compound; symmetry; system; functional; result
Cu₂NiV₂O₈; C2/m; -; r2SCAN+U; net spin moment 0.0 μB/atom
Pb₂InGaTe₅; Pbca; -; r2SCAN+rVV10; "crystallographic density Dx 6.48 g cm⁻³; energy relative to competing phases 73 meV per atom; cohesive energy (E_coh) 3.08 eV/atom"
Ti₆Sn₂O; I4/mmm; (112) facet; DFT (r2SCAN); work function Φ 3.5 eV
CuC₅; R3̄m; -; r2SCAN+rVV10; net spin moment 0.0 μB/atom
Y₂HfSi; I4/mmm; -; DFT (r2SCAN); cell volume per atom 26 A^3/atom
RhRu2O6; C2/m; -; DFT (r2SCAN); "largest site-resolved magnetic moment 0.67 μB; absolute value of the spin polarization at EF 7 %; lowest energy among non-FM spin configurations, referenced to FM -13 meV per magnetic atom"
Zn₂Ta₂O₇; P1̄; -; hybrid DFT (HSE06); "calculated minimum direct energy gap 5.15 eV; calculated electronic band gap Eg with SOC included 4.91 eV"
Sc₆MnNi; Fm3̄m; -; DFT (r2SCAN); "crystallographic density Dx 3.79 g cm⁻³; energy relative to competing phases 207 meV per atom; cohesive energy (E_coh) 3.95 eV/atom; total DOS at the Fermi energy 0.87 per eV per atom"
Bi2Mn4O9; C2/c; -; hybrid DFT (HSE06); E_f -1.6 eV/atom
BiScIrO₆; R3; -; hybrid DFT (HSE06); cell volume per atom 14 A^3/atom
Ti₁₁CrAl₄; Amm2; -; DFT (r2SCAN); "crystallographic density Dx 4.31 g cm⁻³; cohesive energy (E_coh) 4.60 eV/atom; total DOS at the Fermi energy 0.545 per eV per atom"
NiPd2; Immm; (010) surface; DFT (r2SCAN); surface energy per unit area 1.9 J m⁻²
ScFe₄Al₈; I4/mmm; -; DFT (r2SCAN); cell volume per atom 14 A^3/atom
Al₃CO₂; P2₁/c; -; r2SCAN+rVV10; "crystallographic density Dx 2.75 g cm⁻³; energy relative to competing phases 63 meV per atom; cohesive energy (E_coh) 6.00 eV/atom"
TiCrSn₄; P6₂22; -; DFT (r2SCAN); "largest site-resolved magnetic moment 3.22 μB; magnetization 0.00 T; absolute value of the spin polarization at EF 0.00 %; lowest energy among non-FM spin configurations, referenced to FM -31.4 meV per magnetic atom"
BiGaTiS₅; P2₁2₁2₁; -; r2SCAN+rVV10; net spin moment 0.0 μB/atom